DFT results

MACE-MPA-0 (machine-learned potential) gives Hf2Ge [No. 140] (+3% strain applied along the [110] axis) a ΔE vs. the undeformed cell of 10.85 meV atom⁻¹ and a stress along the uniaxial loading direction (positive for tension) of 5.927 GPa. PET-OMat-S (machine-learned potential) predicts that MgPbSSe [R3m] (-1.2% uniaxial strain along [0001]) has a ΔE vs. the undeformed cell of 0.777 meV atom⁻¹ and a stress along the uniaxial loading direction (positive for tension) of -0.857 GPa. MACE-MPA-0 (machine-learned potential) gives TaIrCo4 [No. 216] (+0.75% biaxial strain parallel to (001)) a ΔE vs. the undeformed cell of 1.729 meV atom⁻¹ and a mean biaxial stress (tension positive) of 2.937 GPa. LDA predicts that Ir3Pt2Al5 [No. 123] (+2% biaxial strain parallel to (001)) (remark: doubtful) has a ΔE vs. the undeformed cell of 6.257 meV atom⁻¹. r²SCAN-L predicts that Hf2Zr3N4 [No. 164] (-1.5% biaxial strain parallel to (0001)) has a ΔE vs. the undeformed cell of 9.010 meV atom⁻¹ and a mean biaxial stress (tension positive) of -7.016 GPa. r2SCAN predicts that TiRh7 [No. 225] (+1% biaxial strain parallel to (110)) has a ΔE vs. the undeformed cell of 4.794 meV atom⁻¹ and a mean biaxial stress (tension positive) of 5.413 GPa. PET-OMat-S (machine-learned potential) predicts that Pb4SrTe5 [No. 166] (+1.6% (0001) biaxial strain, out-of-plane dimension fixed) has a ΔE vs. the undeformed cell of 4.497 meV atom⁻¹ and a mean biaxial stress (tension positive) of 1.194 GPa. PET-MAD-S 1.6 (machine-learned potential) predicts that HfTaV2C4 [No. 12] (+1.5% strain applied along the [100] axis) has a ΔE vs. the undeformed cell of 2.293 meV atom⁻¹ and a stress along the uniaxial loading direction (positive for tension) of 4.732 GPa. PBEsol gives RuIn3 [No. 136] (under uniaxial strain of +1% in the [100] direction, other dimensions fixed) a ΔE vs. the undeformed cell of 1.091 meV atom⁻¹ and a stress along the uniaxial loading direction (positive for tension) of 1.630 GPa. PET-OMat-S (machine-learned potential) gives HfTiAu2 [No. 12] (+2.4% strain applied along the [100] axis) a ΔE vs. the undeformed cell of 4.005 meV atom⁻¹ and a stress along the uniaxial loading direction (positive for tension) of 2.965 GPa. r2SCAN predicts that In5AsSb4 [No. 160] (+1.5% biaxial strain parallel to (0001)) has a ΔE vs. the undeformed cell of 4.399 meV atom⁻¹ and a mean biaxial stress (tension positive) of 1.373 GPa. r2SCAN gives Ga5Al2As5Sb2 [No. 160] (under uniaxial strain of +4.5% in the [0001] direction, other dimensions fixed) a ΔE vs. the undeformed cell of 19.71 meV atom⁻¹ and a stress along the uniaxial loading direction (positive for tension) of 5.577 GPa.